Calculated properties

Compound; Space group; Case; Method; Remark; Result; experimental value
Sn5Ge7; Cm; substitutional In on the Sn site (In_Sn) (site 2 of 5), substitution level 1/10; r²SCAN; -; "lattice constant a 22.17 Å; length of lattice vector b 4.246 Å; c-axis length 7.066 Å; average distance from the impurity site to the 4 nearest atoms 2.689 Å; per-atom volume change ΔV/V_0 -0.163 %"; -
Sc6Al2O; Fm-3m; substitutional C on the O site (C_O), substitution level 1/4; MACE-MPA-0 (machine-learned potential); -; substitution energy E_sub 4.2 eV; -
Pd3Ni3GeSi5; P4mm; Fe substituting for Ni (site 2 of 3), 1 in 12; r²SCAN; -; "lattice constant a 3.263 Å; c-axis length 14.70 Å; average distance from the impurity site to the 10 nearest atoms 2.512 Å; per-atom volume change ΔV/V_0 -0.257 %"; -
ordered Cd0.8Hg0.2S0.2Te0.8; R3m; -; PET-OMAD-S (machine-learned potential); -; ΔH_f -0.3 eV atom⁻¹; -
ordered Sr0.25Ca0.75Pt2; Cm; substitutional Ba on the Ca site (Ba_Ca) (next to 1 Ca, 12 Pt and 3 Sr), substitution level 1/9; PBEsol; -; DOS near E_F (about ±0.4 eV) 0.556 states/eV per atom; -
Sb2AsS2; C2/m; substitutional B on the As site (B_As), substitution level 1/6; PET-MAD-S 1.6+D3(BJ) (machine-learned potential); -; substitution energy E_sub 2.0 eV; -
ordered Cd0.5Hg0.5S0.25Te0.75; P3m1; neutral Cd vacancy (V_Cd) (next to 4 Te), 32-site supercell, all Δμ = 0 relative to the elemental phases; MACE-MPA-0 (machine-learned potential); -; defect formation enthalpy ΔH_f 1.7 eV; -
Ga3Al4BN8; Cm; neutral B interstitial, 48-atom cell; LDA; -; "total magnetization of the cell 1 Bohr magnetons; max. atomic spin moment m_s 0.611 Bohr magnetons"; -
WSeTe; C2/m; nanosheet, layer number N = 1; r²SCAN+D3(BJ); -; cleaving energy 0.4 J/m2; -
hafnium triselenide; P21/m; nanosheet, 2-layer; rVV10; -; ionisation energy 5.4 eV; -
Co2PtSi2; -; film, in (100) orientation,, thickness ≈ 13 Å, indices referred to the ordered cell, Ru substituted for the outermost Co; PBEsol; -; DOS near E_F (about ±0.2 eV) 0.659 states/eV per atom; -
monazite europium phosphate; -; neutral O vacancy (V_O) (site 4 of 4), simulation box of 24 atoms; HSE12s; -; "total magnetization of the cell 26 Bohr magnetons; max. atomic spin moment m_s 6.575 Bohr magnetons"; -
CoNi2AgAl4; P4/mmm; -; HSE06; -; "DOS near E_F (about ±0.4 eV) 0.214 states/eV per atom; electron spin polarization in an energy window around E_F -16.86 %; max. atomic spin moment m_s 1.425 Bohr magnetons"; -
TiPt3Si6; P3m1; -; MACE-MPA-0 (machine-learned potential); -; bulk modulus B 137 GPa; -
Ti4In; Immm; (010) surface, 7.8 Å film; PBEsol; -; E_vac − E_F 3.9 eV; -
BaSnZnSb2; Cmc21; -; r²SCAN; -; atomic volume 32 Å³ per atom; -
ScAgGe; P-6m2; -; PET-OMAD-S (machine-learned potential); -; ΔH_f -0.5 eV atom⁻¹; -
Cd2P3I(010) surface; C2/c; 4.6 Å thick film; BEEF-vdW; -; E_vac − E_CBM 4.3 eV; -
ordered BaMg0.5Cd0.5; P4/mmm; -; r²SCAN; -; bulk modulus B 19 GPa; -
Ti2CF2; P-3m1; nanosheet, 3-layer; r²SCAN+D3(BJ); -; E_vac − E_F 4.6 eV; -
Ca2AuO2Br; R-3m; neutral H interstitial (H_i), 24-site supercell, all Δμ = 0 relative to the elemental phases; r²SCAN; -; defect formation enthalpy ΔH_f 1.2 eV; -
ordered ZnSn0.75Si0.25P2; C2; -; vdW-DF-cx; doubtful: it includes the strain energy of another functional's geometry; formation energy referenced to the I-42d phases of ZnSnP2 and ZnSiP2 12.32 meV atom⁻¹; -
YScSb2; R-3m; Sn substituting for Sb, 1 in 14; PBEsol; -; DOS near E_F (about ±0.4 eV) 0.251 states/eV per atom; -
Ta3W4Mo2(10-10) surface; P-3m1; 7.8 Å thick film; PBEsol; -; E_vac − E_F 4.2 eV; -
Na3CoO2; P42/mnm; substitutional Li on the Na site (Li_Na) (11-fold site), substitution level 1/24; GW (G₀W₀@r²SCAN); -; "computed maximum gap around the Fermi energy 1.513 eV; computed energy gap between occupied and unoccupied states 1.513 eV"; -
W2CoPt4Cu; Pmmm; substitutional Mn on the Cu site (Mn_Cu), substitution level 1/4; PBEsol; doubtful; total magnetization of the cell 0.001 Bohr magnetons; -
CaP2N4; Cc; substitutional Mo on the P site (Mo_P) (site 2 of 2), substitution level 1/8; r²SCAN+D3(BJ); -; total magnetization of the cell 1 Bohr magnetons; -
Ag2ZnSiS4; C2; -; HSE06; -; computed bandgap energy 2.8 eV; Ag2ZnSiS4 (monoclinic, Pc): band gap 3.28 eV (direct)
In5GaTeSe5; -; nanosheet; r²SCAN; doubtful; ionisation energy 6.0 eV; -
RuIr2Co2; -; (0001) film, about 10 Å thick (on the ordered crystal's own axes), with Rh for the outermost Ir; optB86b-vdW; -; E_vac − E_F 5.3 eV; -
B3AlNAsP2; Pm; -; GW (G₀W₀@HSE06); -; computed bandgap energy 1.2 eV; -
Hg3SeTe2; Cm; -; r²SCAN; -; atomic volume 34 Å³ per atom; -